Crystal; System; Functional; Mo-O Wiberg bond order (bond to the leaving group); Intrinsic atomic orbital charge on the central Mo [e]; Intrinsic atomic orbital charge on the leaving O [e]
MoO₃ model cluster MoO₂(OH)-OMoO₂OH at the second transition state of its molybdenum–oxygen bond scission by HCl in aqueous medium; "3 further explicit waters, etchant at 1 mol/L, its parts already together, a path on which the metal first binds the new group; at this point: H transfer"; ωB97M-V/SMD//B3LYP-D4; 0.53; 1.77; -0.82